Calculated properties

Formula  Case  Method  Remark  Result
N(CH3)2 overlayer on C54 TiSi2(131) (mixed Si/Ti termination, a < b < c)  1.11 nm² cell  rev-vdW-DF2  not checked against measurements; the surface itself rearranges; a forced packing, past saturation  integral formation energy per adsorbate at 7.2 nm⁻² coverage, vs. CH4(g), NH3(g) and H2(g) 2.23 eV
an adlayer of MoCp on Mo/Si-terminated tetragonal MoSi2(110)  1.61 nm² cell  r2SCAN+rVV10//rev-vdW-DF2  not checked against measurements; lies above a mixture of thinner and denser layers in rev-vdW-DF2  adsorbate formation energy averaged over the layer, 1.2 nm⁻², with chemical potentials set by Mo(s), CH4(g) and H2(g) 5.35 eV; adsorbate formation energy averaged over the layer, 3.1 nm⁻², with chemical potentials set by Mo(s), CH4(g) and H2(g) 5.58 eV